LAK on r²SCAN geometries run on amorphous InGaZnO4 (cooled at 3 K/ps), O atom (bonded to 2 In and 2 Zn; to 2 In and 1 Zn without the defect; 2.46 Å from the defect) at interstitial H (charge -1; as H on metal; nearest metals Zn at 1.8 Å, In at 1.9 Å, Zn at 2.5 Å, In at 3.4 Å and Zn at 3.5 Å) (remark: such values missed their lab check; a learned potential made the glass; usually not the lowest form at this charge; includes a lasting rearrangement of the glass) finished: C_Q (e²qQ/h) of ¹⁷O = -1.94 MHz
r2SCAN run on elemental silicon (Si), (In_Si + Au_Si) complex, spin magnetic moments of 1 and 2 μB in charge states +1 and 0, respectively (remark: the spin is unsure; depends on the cell's size; such values missed their lab check) finished: FWHM at 0 K of the luminescence from electron capture by a centre of charge +1 = 0.06 eV, emission FWHM at 0 K for hole capture in charge state 0 = 0.03 eV
r²SCAN ΔSCF on r²SCAN+rVV10 geometries run on (0001) face of low quartz (α-SiO2), terminated by geminal silanols at 9.7 per nm², N atom (in C12H31N4W; bonded to H, 2 C and W; donating an H bond to O) of reacted W(NtBu)2(NMe2)2 (turned into C12H31N4W (with H from the slab, on O)), θ = 0.70 nm⁻² (remark: its lab check passed, but had no case like this; other products may be lower) finished: EB(N 1s) (adsorbate-free surface E_vac = 0, calibrated to one experimental line) = 405.18 eV
r2SCAN run on the (103) twin boundary in monoclinic HfO2 (remark: not checked against measurements; a lower structure may exist; may depend on the cell's size) finished: ideal work of separation = 2.19 J/m²
r2SCAN run on alpha-aluminium oxide, (H_i + Zn_Al) complex, charge 0, C1 symmetry, local vibrational mode: the highest of 3, mainly a stretch of O-H finished: fraction of the mode's kinetic energy localized on the defect's H atom = 0.94, fractional contribution to the kinetic energy of the mode from one oxygen atom located 0.99 Å from the defect hydrogen = 0.06, polar angle θ of the displacement relative to c (defect H) = 37 °
r²SCAN+rVV10//rev-vdW-DF2 run on CNH2* → NH2* + C* on Al-terminated Al3Ta(110) (remark: not checked against measurements) finished: ΔE_rxn (species adsorbed separately) = -0.70 eV
optB88-vdW//r²SCAN+rVV10 run on bare Ru(0001), reaction MoO2Cl2 → MoOCl2* + O* at a full inhibitor layer of ethanol (bound by EtOH → C2H5O* + ½ H2; 5.7 per nm²), less one molecule per cell,, 1.57 nm² cell (remark: not checked against measurements; the inhibitors move aside, over an unknown barrier; the top may be a constrained point on the way into the layer) finished: ΔE‡ relative to the separated reactants = -0.82 eV, ΔETS = ETS(with inhibitor) − ETS(without inhibitor), best site on each surface = 1.65 eV
harmonic transition-state theory on r²SCAN+rVV10//rev-vdW-DF2 run on the reaction cyclo[C(CHCH)CHCHCHCHCH]* + O* → cyclo[C(CHCH)CCHCHCHCH]* + OH* on Mo(321) (remark: the same calculation in rev-vdW-DF2 missed its lab check on barriers; the barrier may be too low, as DFT didn't follow the whole path) finished: common logarithm of the rate constant of the back reaction in s⁻¹ per site, at 300 °C and unit coverages = 6.0
r2SCAN run on rock salt Al0.67Sc0.33N with Ge on 18.8% of the cation sites and compensating vacancies on 6.25% of the cation sites, stress-free, one quasi-random Al20Sc16Ge9N48 cell (remark: the same calculation in HSE06 missed its lab check) finished: theoretical energy gap (counting any defect levels) = 1.5 eV
a collision-limit estimate on ωB97M-V//PBE0-D3(BJ) run on gas-phase reaction [InH2(NMe2)]2 → 2 InH2(NMe2) (remark: not checked against measurements) finished: maximum possible log10 k∞ at 200 °C, k∞ in s⁻¹ = -2.6, maximum possible log10 k∞ at 300 °C, k∞ in s⁻¹ = 1.2, maximum possible log10 k∞ at 400 °C, k∞ in s⁻¹ = 3.9
r2SCAN run on regular zinc-oxygen bond near the interface of amorphous Al2O3 on amorphous InGaZn4O7, 0.1 Å into the amorphous InGaZn4O7 from interface 2, total charge 0, reaction: Zn-O + H2O → Zn-OH + H-O (remark: one path at one site in one model; the bonds that change differ from those named; an end point may not be fully relaxed; more than one step, with one saddle converged; the path dips below its end; only H's modes are counted, with one too many at the saddle; not checked against measurements) finished: ΔE_ZPE‡ (forward, H) = -0.005 eV, change in forward barrier height due to zero-point energy, deuterated = -0.004 eV, ZPVE correction to the reverse reaction barrier with H = -0.004 eV, ZPE correction to the reverse activation energy (D) = -0.003 eV, change in reaction energy due to zero-point energy, for hydrogen = -0.001 eV, ΔE_ZPE (reaction, D) = -0.001 eV
r²SCAN ΔSCF on r²SCAN+rVV10 geometries run on TiN(111) with a complete O monolayer at the would-be N positions and 1/3 ML of H bound to O, surface O atom (bonded to 3 Ti, and to Ga of the adsorbate; level with the adsorbate-free surface's top heavy atom) beside intact adsorbed GaEt3, θ = 1.08 nm⁻² (remark: its lab check passed, but had no case like this; an idealized termination) finished: O 1s XPS peak position on a Fermi-referenced binding-energy scale calibrated with one measured line = 530.56 eV
transition-state theory on optB88-vdW//r²SCAN+rVV10 run on bare W(110), reaction HfCl4 → HfCl3* + Cl* at a full inhibitor layer of 1,3-dimethylimidazol-2-ylidene (bound by IMe → C5H7N2* + ½ H2; 3.4 per nm²), less one molecule per cell,, 1.48 nm² cell, gas at 10 Pa (remark: not checked against measurements; with estimated vibrations) finished: base-10 logarithm of the per-site net rate in s⁻¹ at 150 °C, assuming no competing reactions = 4.2, base-10 logarithm of the per-site net rate in s⁻¹ at 250 °C, assuming no competing reactions = 4.1, base-10 logarithm of the per-site net rate in s⁻¹ at 350 °C, assuming no competing reactions = 3.6
r²SCAN-D4//ωB97X-D3(BJ) run on ligand-exchange pathway from Rh(CH2CHCH2)(CO)2 + Si2H6 to RhH(CO)2 + CH2CHCH2SiH2SiH3 in the gas phase (remark: not checked against measurements; a lower saddle may exist) finished: enthalpy of the singlet transition state for step 2 of 2 relative to the separated reactants at 298 K = 39.1 kJ mol⁻¹
ωB97M-V//ωB97X-D3(BJ) run on prereaction complex for the ligand exchange IrF6(g) + TiCl4(g) → IrClF5(g) + TiCl3F(g), multiplicity = 4 (remark: not checked against measurements; strong spin-orbit coupling is left out) finished: enthalpy relative to the separated reactants at 298 K = -44.2 kJ mol⁻¹
harmonic transition-state theory on RPBE//rev-vdW-DF2 run on Rh(CH2CHCH2)(CH2CCH2)(ads) → Rh(CH2CHCH2)(ads) + CH2CCH2(ads) on RhSi(011) with Si termination, MnP structure type, axes b < a < c finished: log10 of the rate constant of the forward reaction in s⁻¹ at 200 °C = 4.6, log10 of the rate constant of the forward reaction in s⁻¹ at 300 °C = 6.1, log10 of the rate constant of the forward reaction in s⁻¹ at 400 °C = 7.2, common logarithm of the rate constant of the back reaction in s⁻¹ per site, at 300 °C and unit coverages = 4.9
a mean-field microkinetic model on rev-vdW-DF2 (worse than guessing on published processes) run on thermal ALD of IrAl on Al/Ir-terminated IrAl(110) using Ir(CH2CHCH2)3, Al(CH3)2Cl and H2 in sequence, doses: 10 Pa for 2 s then 100 Pa for 10 s then 100 Pa for 10 s, with 5 s purges (remark: this model missed its lab check; the model has no sink for the precursor's carbon, so any that stays limits growth; some by-products' volatility is assumed; the precursor may go on decomposing, so the real window may end far lower; the film may be impure; by-products leave only because the model's crowding weakens their binding) finished: T_low of the atomic layer deposition window, scanned from 50 to 400 °C = 150 °C
rev-vdW-DF2 run on reaction RhF6(g) + 2 (CH3)2NNH2(g) → Rh(s) + 2 CH3NCH2(g) + N2(g) + 6 HF(g) (remark: this method missed its lab check, putting depositions too far uphill) finished: ΔE_rxn (electronic) = -6.18 eV, reaction free energy at 200 °C with each gas at 1 bar = -10.85 eV, reaction free energy at 300 °C with each gas at 1 bar = -11.73 eV, reaction free energy at 400 °C with each gas at 1 bar = -12.61 eV
ωB97X-D3(BJ) run on gaseous AlMe2(GeH3)⁻, doublet, anion of: (germyl)dimethylaluminium finished: zero point energy (ZPE) = 2.521 eV
CCSD(T)//ωB97X-D3(BJ) run on NH2⁻ + Ni DEA channel of gaseous Ni(NH2) (remark: not checked against measurements; spin-contaminated) finished: thermodynamic threshold energy at 0 K = 2.16 eV
unimolecular rate theory on PBE0-D3(BJ) run on gaseous SiBr2, at 10 Pa with 100 Pa N2 as the bath gas (remark: the same calculation in ωB97M-V missed its lab check on main-group rates) finished: log10 of an upper bound on the total one-step unimolecular decomposition rate in s⁻¹ at 100 °C = -39.7, log10 of an upper bound on the total one-step unimolecular decomposition rate in s⁻¹ at 200 °C = -29.3, log10 of an upper bound on the total one-step unimolecular decomposition rate in s⁻¹ at 300 °C = -22.6, log10 of an upper bound on the total one-step unimolecular decomposition rate in s⁻¹ at 400 °C = -17.9
ωB97M-V//ωB97X-D3(BJ) run on gas-phase ion-pair formation e⁻ + AuMe(CNMe) → Au(CNMe)⁺ + CH3⁻ + e⁻, CNMe: methyl isocyanide (remark: not checked against measurements) finished: thermodynamic threshold energy at 0 K = 9.60 eV
LDA run on wurtzite AlN:Si with 6.25% cation-site substitution and 2.08% of cation sites vacant for charge compensation, (0001)-oriented film at +2% biaxial strain, single Al44Si3N48 special quasirandom structure, monodomain (remark: the same calculation in r2SCAN+rVV10 missed its lab check) finished: out-of-plane d33,f of a substrate-clamped film = 7.02 pm/V
B2GP-PLYP-D3(BJ)//ωB97X-D3(BJ) run on gas-phase dissociative electron attachment e⁻ + MoCl(NMe2) → MoCl⁻ + NMe2 (remark: not checked against measurements; a ground state's spin is unsure) finished: thermodynamic threshold energy at 0 K = 2.07 eV
harmonic transition-state theory on rev-vdW-DF2 run on *NH2 + *O → *NH + *OH on the mixed Co/Si-terminated CoSi2(110) surface (remark: this method missed its lab check on barriers) finished: log10 of the forward reaction rate per site in s⁻¹ at unit coverages and 200 °C = 6.9, log10 of the forward reaction rate per site in s⁻¹ at unit coverages and 300 °C = 8.0, log10 of the forward reaction rate per site in s⁻¹ at unit coverages and 400 °C = 8.7, common logarithm of the rate constant of the back reaction in s⁻¹ per site, at 300 °C and unit coverages = 12.9
harmonic transition-state theory on r²SCAN+rVV10//rev-vdW-DF2 run on formation of SiCl2* and dmap* from SiCl2OCH(CH2N(CH3)2)(CH3)* on the Si-terminated (111) facet of NiSi2, dmap: 1-dimethylamino-2-propoxide (remark: the same calculation in rev-vdW-DF2 missed its lab check on barriers) finished: log10 of the rate constant of the forward reaction in s⁻¹ at 200 °C = 5.7, log10 of the rate constant of the forward reaction in s⁻¹ at 300 °C = 6.9, log10 of the rate constant of the forward reaction in s⁻¹ at 400 °C = 7.7, common logarithm of the rate constant of the back reaction in s⁻¹ per site, at 300 °C and unit coverages = 9.1
r2SCAN run on tantalum metal (Ta) [Im-3m], relaxed [111] tensile loading at a fixed hydrostatic pressure of 4 GPa, with the pressurized crystal as the stress and strain reference (remark: the structure may change to another form before the highest stress) finished: min. phonon freq. (20% tensile strain, small-supercell q-points, excl. Γ acoustic modes, imaginary if < 0) = 0.24 THz
rev-vdW-DF2 run on TiI4 adsorbed on Al-terminated Al3Ti(110) (remark: this method missed its lab check) finished: adsorption energy E_ads (negative = bound) = -2.44 eV, ΔEf (vs. Ti(s), HI(g), H2(g)) = -6.93 eV
optB88-vdW//r²SCAN+rVV10 run on bare Cu(111) surface, reaction Ru(EtCp)2 → C14H17Ru* + H* (by C-H scission; Ru(EtCp)2 = bis(ethylcyclopentadienyl)ruthenium) at a full inhibitor layer of acetic acid (bound by AcOH → C2H3O2* + ½ H2; 6.7 per nm²), less one molecule per cell,, supercell area of 1.48 nm² (remark: not checked against measurements; the inhibitors move aside, over an unknown barrier) finished: adsorbed-product state energy with respect to the isolated reactants = 0.72 eV
ωB97M-V/SMD//B3LYP-D4 run on aqueous Si(OSiH3)2(OH)-OSiH3 + HF2⁻ reaction (Si–O cleavage, SiO2 cluster model), 1 M etchant, 3 more waters treated explicitly, associative channel (remark: this method missed its lab check) finished: Eel(product complex) − Eel(separated reactants) = -49.6 kJ mol⁻¹
HSE06 run on L12 Al3Lu (remark: not checked against measurements) finished: ρ₀λ figure of merit in the constant-mean-free-path approximation = 13.2 ×10⁻¹⁶ Ω m²
r²SCAN with semicore states run on amorphous In-Ga-Zn oxide (In:Ga:Zn = 5:1:6), In atom (bonded to 5 O at 2.08 to 2.24 Å), defect-free, quenched sample 1 (remark: such values missed their lab check, which had only other elements; a learned potential made the glass) finished: QCC C_Q for In-115 = -179 MHz